Simulation summary

substrate-free HfO<sub>2</sub> film with a thickness of 5 cation layers, cut parallel to the (111) plane of the polar Pca21 crystal, polar axis along c, 5 H<sub>2</sub>O adsorbed on each surface per 45 Å² cell by one-shot HSE06 on r2SCAN+rVV10 orbitals and geometries (remark: this method missed its lab check; some molecules are loosely bound and turn easily; sensitive to the arrangement of H; the k-mesh can miss a band edge) → IE from the bulk valence band edge (P⁺ face) 5.88 eV, bulk-referenced IP on the negative side of the polarization 9.09 eV